revTPSS gives orthorhombic HKSn (space group Ama2, no. 40) an electron effective mass of 0.47 m_e.

r2SCAN meta-GGA predicts that NaTlCdS2 (space group C2/m) has an electron effective mass of 0.25 m_e.

DFT (PBEsol) gives monoclinic OS₃Sr₄ (space group C2/m, no. 12) an electron effective mass of 0.61 m_e.

MS1 predicts that orthorhombic ordered In₀.₅Al₀.₅P₀.₅Sb₀.₅ (space group Pmc2₁, no. 26) (remark: doubtful) has an electron effective mass of 0.29 m_e.

r2SCAN meta-GGA gives trigonal ordered Cs₀.₅K₀.₅LiTe (space group P3̄m1, no. 164) an electron effective mass of 0.29 m_e.

PBEsol+D3(BJ) predicts that Ag3In2GaO6 (space group C2/m) has an electron effective mass of 0.29 m_e.

vdW-DF-cx gives SrN3Br (space group P21/m) an electron effective mass of 1.35 m_e.

r2SCAN meta-GGA gives Ba4Zn2Bi3P (space group Cm) an electron effective mass of 0.72 m_e.

mBEEF gives monoclinic CdSe₇Y₄ (space group Cm, no. 8) an electron effective mass of 0.65 m_e.

N12 predicts that monoclinic ordered ZnS₀.₇₅Te₀.₂₅ (space group Cm, no. 8) has an electron effective mass of 0.19 m_e.

r2SCAN meta-GGA gives trigonal ordered Ba₀.₅Ca₀.₅AgAs (space group P3̄m1, no. 164) (remark: doubtful: the gap is so narrow that the bands may be inverted) an electron effective mass of 0.03 m_e.

r2SCAN meta-GGA gives orthorhombic BiCaClO₂ (space group Cmcm, no. 63) an electron effective mass of 0.72 m_e.